DFT results

scalar-relativistic r2SCAN predicts that the isolated neutral Hf–Hg diatomic system (screened-to-unscreened ratio of the internuclear potential, for the lowest state found) (remark: not checked against measurements; lacks spin-orbit coupling, which matters here) has a screening function (1.8 Å apart) of 0.000240, a screening function (2 Å apart) of 0.000116, a screening function (2.2 Å apart) of 4.78e-05, a screening function (2.4 Å apart) of 1.23e-05, a screening function (2.6 Å apart) of -4.63e-06 and a screening function (2.8 Å apart) of -1.14e-05. scalar-relativistic r2SCAN predicts that an isolated Lu⁰–Lu⁰ atom pair (screened-to-unscreened ratio of the internuclear potential, for the lowest state found) (remark: not checked against measurements) has a screening function (1.5 Å apart) of 0.000519, a screening function (1.6 Å apart) of 0.000360, a screening function (1.8 Å apart) of 0.000175, a screening function (2 Å apart) of 7.92e-05, a screening function (2.2 Å apart) of 2.37e-05 and a screening function (2.4 Å apart) of -1.12e-05.